{"formula": "Cs3Eu2Cl7", "sg": "I4/mmm", "xc": "r²SCAN+rVV10", "electrons per atom (filled shells, Cs 5p)": 6.0, "band centre from the valence band top (filled shells, Cs 5p) [eV]": -10.58, "electrons per atom (filled shells, Eu 5d)": 1.0, "band centre from the valence band top (filled shells, Eu 5d) [eV]": -5.83, "electrons per atom (filled shells, Eu 4f)": 7.0, "band centre from the valence band top (filled shells, Eu 4f) [eV]": -0.12}
{"formula": "LaZnAsN", "sg": "P63mc", "xc": "r2SCAN meta-GGA", "electrons per atom (filled shells, As 4s)": 1.7, "band centre from the Fermi level (filled shells, As 4s) [eV]": -10.20, "electrons per atom (filled shells, As 4p)": 4.1, "band centre from the Fermi level (filled shells, As 4p) [eV]": -1.77, "electrons per atom (filled shells, N 2p)": 4.0, "band centre from the Fermi level (filled shells, N 2p) [eV]": -1.63}
{"formula": "Fe4GeO8", "sg": "C2/m", "xc": "r²SCAN+U", "electrons per atom (filled shells, Fe 3d)": 5.7, "band centre from the valence band top (filled shells, Fe 3d) [eV]": -5.44, "electrons per atom (filled shells, Ge 4s)": 0.6, "band centre from the valence band top (filled shells, Ge 4s) [eV]": -7.85, "electrons per atom (filled shells, Ge 4p)": 0.9, "band centre from the valence band top (filled shells, Ge 4p) [eV]": -4.73}
{"formula": "La3BiSn4O14", "sg": "R-3m", "xc": "r2SCAN meta-GGA", "electrons per atom (filled shells, La 5d)": 1.1, "band centre from the valence band top (filled shells, La 5d) [eV]": -2.23, "electrons per atom (filled shells, La 4f)": 0.2, "band centre from the valence band top (filled shells, La 4f) [eV]": -1.30, "electrons per atom (filled shells, Bi 6s)": 1.9, "band centre from the valence band top (filled shells, Bi 6s) [eV]": -7.73}
{"formula": "Rb2AgCrCl6", "sg": "Fm-3m", "xc": "r²SCAN+U+rVV10", "electrons per atom (filled shells, Rb 4p)": 6.0, "band centre from the valence band top (filled shells, Rb 4p) [eV]": -9.15, "electrons per atom (filled shells, Ag 4d)": 9.8, "band centre from the valence band top (filled shells, Ag 4d) [eV]": -1.81, "electrons per atom (filled shells, Cr 3d)": 4.5, "band centre from the valence band top (filled shells, Cr 3d) [eV]": -2.22}
{"formula": "Sr4CrMoO8", "sg": "C2/m", "xc": "r²SCAN+U", "electrons per atom (filled shells, Cr 3d)": 4.1, "band centre from the valence band top (filled shells, Cr 3d) [eV]": -2.75, "electrons per atom (filled shells, Mo 4d)": 3.6, "band centre from the valence band top (filled shells, Mo 4d) [eV]": -5.03, "electrons per atom (filled shells, O 2p)": 5.1, "band centre from the valence band top (filled shells, O 2p) [eV]": -3.32}
{"formula": "NiMnSe4", "sg": "P2/m", "xc": "r²SCAN+rVV10", "electrons per atom (filled shells, Ni 3d)": 8.6, "band centre from the Fermi level (filled shells, Ni 3d) [eV]": -2.89, "electrons per atom (filled shells, Mn 3d)": 5.3, "band centre from the Fermi level (filled shells, Mn 3d) [eV]": -3.58, "electrons per atom (filled shells, Se 4p)": 4.4, "band centre from the Fermi level (filled shells, Se 4p) [eV]": -3.46}
{"formula": "RbK2Al3F12", "sg": "R-3m", "xc": "r2SCAN meta-GGA", "electrons per atom (filled shells, F 2p)": 5.7, "band centre from the valence band top (filled shells, F 2p) [eV]": -1.75}
{"formula": "InGeO3", "sg": "P-31m", "xc": "r2SCAN meta-GGA", "electrons per atom (filled shells, Ge 4p)": 1.3, "band centre from the valence band top (filled shells, Ge 4p) [eV]": -4.01, "electrons per atom (filled shells, O 2p)": 5.0, "band centre from the valence band top (filled shells, O 2p) [eV]": -2.86}
{"formula": "Ag4AlF7", "sg": "C2/m", "xc": "r2SCAN meta-GGA", "electrons per atom (filled shells, Ag 4d)": 9.9, "band centre from the valence band top (filled shells, Ag 4d) [eV]": -1.35, "electrons per atom (filled shells, Al 3p)": 0.5, "band centre from the valence band top (filled shells, Al 3p) [eV]": -6.18, "electrons per atom (filled shells, F 2p)": 5.7, "band centre from the valence band top (filled shells, F 2p) [eV]": -4.55}
{"formula": "HfNbNi6", "sg": "P-6m2", "xc": "r2SCAN meta-GGA", "electrons per atom (filled shells, Hf 5d)": 3.3, "band centre from the Fermi level (filled shells, Hf 5d) [eV]": -3.37, "electrons per atom (filled shells, Nb 4d)": 4.4, "band centre from the Fermi level (filled shells, Nb 4d) [eV]": -3.40, "electrons per atom (filled shells, Ni 3d)": 8.8, "band centre from the Fermi level (filled shells, Ni 3d) [eV]": -2.35}
{"formula": "TaNiIr", "sg": "Cmcm", "xc": "r2SCAN meta-GGA", "electrons per atom (filled shells, Ta 5d)": 3.9, "band centre from the Fermi level (filled shells, Ta 5d) [eV]": -3.20, "electrons per atom (filled shells, Ni 3d)": 8.8, "band centre from the Fermi level (filled shells, Ni 3d) [eV]": -1.87, "electrons per atom (filled shells, Ir 5d)": 7.9, "band centre from the Fermi level (filled shells, Ir 5d) [eV]": -3.82}
{"formula": "K4I3Cl", "sg": "Cmmm", "xc": "r²SCAN+rVV10", "electrons per atom (filled shells, K 3p)": 6.0, "band centre from the valence band top (filled shells, K 3p) [eV]": -12.39, "electrons per atom (filled shells, I 5p)": 5.7, "band centre from the valence band top (filled shells, I 5p) [eV]": -0.76, "electrons per atom (filled shells, Cl 3p)": 5.8, "band centre from the valence band top (filled shells, Cl 3p) [eV]": -1.63}
{"formula": "LaNiRhGaSb", "sg": "P4/nmm", "xc": "r2SCAN meta-GGA", "electrons per atom (filled shells, La 5d)": 2.3, "band centre from the Fermi level (filled shells, La 5d) [eV]": -2.50, "electrons per atom (filled shells, La 4f)": 0.2, "band centre from the Fermi level (filled shells, La 4f) [eV]": -1.82, "electrons per atom (filled shells, Ni 3d)": 8.9, "band centre from the Fermi level (filled shells, Ni 3d) [eV]": -1.79}
{"formula": "C3H3O3N2Br", "sg": "P21/m", "xc": "r²SCAN+rVV10", "electrons per atom (filled shells, N 2p)": 2.8, "band centre from the valence band top (filled shells, N 2p) [eV]": -5.61, "electrons per atom (filled shells, Br 4p)": 4.9, "band centre from the valence band top (filled shells, Br 4p) [eV]": -2.93}
{"formula": "W2Cr3B4", "sg": "P21/c", "xc": "r2SCAN meta-GGA", "electrons per atom (filled shells, W 5d)": 4.8, "band centre from the Fermi level (filled shells, W 5d) [eV]": -4.18, "electrons per atom (filled shells, Cr 3d)": 5.1, "band centre from the Fermi level (filled shells, Cr 3d) [eV]": -2.96, "electrons per atom (filled shells, B 2p)": 2.6, "band centre from the Fermi level (filled shells, B 2p) [eV]": -5.05}
{"formula": "Y2Rh2Cu15", "sg": "R-3m", "xc": "r2SCAN meta-GGA", "electrons per atom (filled shells, Y 4d)": 2.2, "band centre from the Fermi level (filled shells, Y 4d) [eV]": -2.86, "electrons per atom (filled shells, Rh 4d)": 8.6, "band centre from the Fermi level (filled shells, Rh 4d) [eV]": -2.38, "electrons per atom (filled shells, Cu 3d)": 9.8, "band centre from the Fermi level (filled shells, Cu 3d) [eV]": -3.13}
{"formula": "La2Hf2O5S2", "sg": "I4/mmm", "xc": "r2SCAN meta-GGA", "electrons per atom (filled shells, La 5d)": 1.5, "band centre from the valence band top (filled shells, La 5d) [eV]": -3.01, "electrons per atom (filled shells, La 4f)": 0.2, "band centre from the valence band top (filled shells, La 4f) [eV]": -1.75, "electrons per atom (filled shells, Hf 5d)": 1.7, "band centre from the valence band top (filled shells, Hf 5d) [eV]": -4.02}
{"formula": "C10H13NaO9", "sg": "P-1", "xc": "r²SCAN+rVV10", "electrons per atom (filled shells, H 1s)": 0.6, "band centre from the valence band top (filled shells, H 1s) [eV]": -5.97, "electrons per atom (filled shells, C 2p)": 2.6, "band centre from the valence band top (filled shells, C 2p) [eV]": -4.63, "electrons per atom (filled shells, O 2p)": 4.8, "band centre from the valence band top (filled shells, O 2p) [eV]": -3.24}
{"formula": "Ca2AlO3Cl", "sg": "P4/nmm", "xc": "r²SCAN+rVV10", "electrons per atom (filled shells, Al 3p)": 0.7, "band centre from the valence band top (filled shells, Al 3p) [eV]": -4.16, "electrons per atom (filled shells, O 2p)": 5.3, "band centre from the valence band top (filled shells, O 2p) [eV]": -2.55, "electrons per atom (filled shells, Cl 3p)": 5.7, "band centre from the valence band top (filled shells, Cl 3p) [eV]": -3.02}
{"formula": "LaCu9Sn4", "sg": "I4/mcm", "xc": "r2SCAN meta-GGA", "electrons per atom (filled shells, Sn 5s)": 1.4, "band centre from the Fermi level (filled shells, Sn 5s) [eV]": -8.30, "electrons per atom (filled shells, Sn 5p)": 3.2, "band centre from the Fermi level (filled shells, Sn 5p) [eV]": -3.84}
{"formula": "V4FeRh", "sg": "P4/mmm", "xc": "r2SCAN meta-GGA", "electrons per atom (filled shells, V 3d)": 3.9, "band centre from the Fermi level (filled shells, V 3d) [eV]": -1.95, "electrons per atom (filled shells, Fe 3d)": 6.7, "band centre from the Fermi level (filled shells, Fe 3d) [eV]": -2.94, "electrons per atom (filled shells, Rh 4d)": 8.3, "band centre from the Fermi level (filled shells, Rh 4d) [eV]": -3.75}
{"formula": "RhF3 (rhodium(III) fluoride)", "sg": "Pnma", "xc": "r2SCAN meta-GGA", "electrons per atom (filled shells, Rh 4d)": 7.0, "band centre from the valence band top (filled shells, Rh 4d) [eV]": -2.31, "electrons per atom (filled shells, F 2p)": 5.5, "band centre from the valence band top (filled shells, F 2p) [eV]": -5.06}
{"formula": "KAuI4 (potassium tetraiodoaurate(III))", "sg": "P21/c", "xc": "r²SCAN+rVV10", "electrons per atom (filled shells, K 3p)": 6.0, "band centre from the valence band top (filled shells, K 3p) [eV]": -13.16, "electrons per atom (filled shells, Au 5d)": 9.4, "band centre from the valence band top (filled shells, Au 5d) [eV]": -4.24, "electrons per atom (filled shells, I 5p)": 5.3, "band centre from the valence band top (filled shells, I 5p) [eV]": -1.72}
{"formula": "RbK2Rh3F12", "sg": "R-3m", "xc": "r2SCAN meta-GGA", "electrons per atom (filled shells, F 2p)": 5.6, "band centre from the valence band top (filled shells, F 2p) [eV]": -4.28}
{"formula": "Ni3Cu", "sg": "Pmmn", "xc": "r2SCAN meta-GGA", "electrons per atom (filled shells, Ni 3d)": 8.8, "band centre from the Fermi level (filled shells, Ni 3d) [eV]": -2.07, "electrons per atom (filled shells, Cu 3d)": 9.7, "band centre from the Fermi level (filled shells, Cu 3d) [eV]": -3.04}
{"formula": "RbEuCl3", "sg": "Pnma", "xc": "r²SCAN+rVV10", "electrons per atom (filled shells, Rb 4p)": 6.0, "band centre from the valence band top (filled shells, Rb 4p) [eV]": -12.74, "electrons per atom (filled shells, Eu 5d)": 0.9, "band centre from the valence band top (filled shells, Eu 5d) [eV]": -5.67, "electrons per atom (filled shells, Eu 4f)": 7.0, "band centre from the valence band top (filled shells, Eu 4f) [eV]": -0.11}
{"formula": "tungsten bronze Ba3ZrNb4O15", "sg": "P4bm", "xc": "r2SCAN meta-GGA", "electrons per atom (filled shells, Ba 5p)": 5.9, "band centre from the valence band top (filled shells, Ba 5p) [eV]": -10.76, "electrons per atom (filled shells, Zr 4d)": 1.8, "band centre from the valence band top (filled shells, Zr 4d) [eV]": -2.95, "electrons per atom (filled shells, Nb 4d)": 2.5, "band centre from the valence band top (filled shells, Nb 4d) [eV]": -3.82}
{"formula": "C15H12Br2N2", "sg": "P-1", "xc": "r²SCAN+rVV10", "electrons per atom (filled shells, C 2p)": 2.7, "band centre from the valence band top (filled shells, C 2p) [eV]": -5.31, "electrons per atom (filled shells, H 1s)": 0.7, "band centre from the valence band top (filled shells, H 1s) [eV]": -6.00, "electrons per atom (filled shells, N 2p)": 3.4, "band centre from the valence band top (filled shells, N 2p) [eV]": -4.37}
{"formula": "K2ZnGeBr6", "sg": "R3", "xc": "r²SCAN+rVV10", "electrons per atom (filled shells, K 3p)": 6.0, "band centre from the valence band top (filled shells, K 3p) [eV]": -12.74, "electrons per atom (filled shells, Zn 3d)": 10, "band centre from the valence band top (filled shells, Zn 3d) [eV]": -6.48, "electrons per atom (filled shells, Ge 4s)": 1.9, "band centre from the valence band top (filled shells, Ge 4s) [eV]": -5.75}
{"formula": "GeTa2O6", "sg": "Cc", "xc": "r2SCAN meta-GGA", "electrons per atom (filled shells, Ge 4s)": 1.6, "band centre from the valence band top (filled shells, Ge 4s) [eV]": -4.15, "electrons per atom (filled shells, Ge 4p)": 1.1, "band centre from the valence band top (filled shells, Ge 4p) [eV]": -3.17, "electrons per atom (filled shells, Ta 5d)": 2.3, "band centre from the valence band top (filled shells, Ta 5d) [eV]": -4.85}
{"formula": "BaRh2Ge2", "sg": "I4/mmm", "xc": "r2SCAN meta-GGA", "electrons per atom (filled shells, Ge 4p)": 3.0, "band centre from the Fermi level (filled shells, Ge 4p) [eV]": -3.26}